With PBE, we obtain for KBaSiP2 (space group Fmmm) a heat of formation of -0.53 eV atom⁻¹.
With r2SCAN, we obtain for CaMg4SiSb2 (space group R-3m) a heat of formation of -0.63 eV atom⁻¹.
Calculations on Mg2B3C (space group Pmm2) with r2SCAN yield a heat of formation of -0.14 eV atom⁻¹.
With r2SCAN, we obtain for CuIn3 (space group Cmcm) a heat of formation of -0.01 eV atom⁻¹.
With r2SCAN+D4, we obtain for Li5CuI3Br3 (space group P31m) a heat of formation of -1.33 eV atom⁻¹.
Calculations on HfBCl (space group R3m) with r2SCAN+rVV10 yield a heat of formation of -1.50 eV atom⁻¹.
With r2SCAN, we obtain for MgNi2As (space group Fm-3m) a heat of formation of -0.17 eV atom⁻¹.
Calculations on KNa7Be4I16 (space group P-1) with r2SCAN+rVV10 yield a heat of formation of -1.11 eV atom⁻¹.
Calculations on Tl2CdInTe5 (space group Imm2) with r2SCAN+rVV10 yield a heat of formation of -0.33 eV atom⁻¹.
With r2SCAN+rVV10, we obtain for NaNiTe (space group P4/nmm) a heat of formation of -0.46 eV atom⁻¹.
Calculations on BaGa2O4 (space group I-4) with PBEsol yield a heat of formation of -2.23 eV atom⁻¹.
With r2SCAN, we obtain for RbTiIO6 (space group P312) a heat of formation of -1.65 eV atom⁻¹.
Calculations on NaMg2AgP (space group P4/nmm) with r2SCAN+rVV10 yield a heat of formation of -0.42 eV atom⁻¹.
Calculations on K3Au3As2 (space group R-3m) with r2SCAN+rVV10 yield a heat of formation of -0.54 eV atom⁻¹.
Calculations on NaMgBO3 (space group C2/m) with r2SCAN+rVV10 yield a heat of formation of -2.54 eV atom⁻¹.
Calculations on CaLaSi4 (space group P6/mmm) with r2SCAN yield a heat of formation of -0.50 eV atom⁻¹.
Calculations on Pb2LuSbO6 (space group C2/m) with r2SCAN yield a heat of formation of -2.06 eV atom⁻¹.
With r2SCAN+rVV10, we obtain for D022 TaPt3 (space group I4/mmm) a heat of formation of -0.76 eV atom⁻¹.
Calculations on LuMnCoB2 (space group I-4m2) with r2SCAN yield a heat of formation of -0.47 eV atom⁻¹.
Calculations on ZrGa2 (space group Imma) with r2SCAN yield a heat of formation of -0.64 eV atom⁻¹.
With r2SCAN, we obtain for Li3SiB3O8 (space group P2) a heat of formation of -2.63 eV atom⁻¹.
Calculations on SrPd9Sb2P3 (space group P63/mmc) with r2SCAN yield a heat of formation of -0.63 eV atom⁻¹.
With r2SCAN, we obtain for DyBO3 (space group R-3c) a heat of formation of -3.36 eV atom⁻¹.
With PBE0, we obtain for RbB2F7 (space group C2) a heat of formation of -3.08 eV atom⁻¹.
With r2SCAN, we obtain for InBAs2 (space group I-42d) a heat of formation of -0.07 eV atom⁻¹.
Calculations on smithsonite (ZnCO3) with HSE06 yield a heat of formation of -1.51 eV atom⁻¹. Measurements on it find a formation enthalpy of -817 kJ/mol (smithsonite, 298.15 K).
With r2SCAN, we obtain for ScCuAu (space group Cmcm) a heat of formation of -0.56 eV atom⁻¹.
With r2SCAN, we obtain for (H3O)LiSO4 (space group R3) a heat of formation of -1.43 eV atom⁻¹.
Calculations on ScBe (space group Pm-3m) with r2SCAN yield a heat of formation of -0.06 eV atom⁻¹.
With r2SCAN, we obtain for Sr2Mg3Hg5 (space group P4/mbm) a heat of formation of -0.34 eV atom⁻¹.
With r2SCAN+rVV10, we obtain for Sc3I5Br (space group P3m1) a heat of formation of -1.35 eV atom⁻¹.
Calculations on NiFeOF3 (space group Amm2) with r2SCAN+U yield a heat of formation of -2.19 eV atom⁻¹.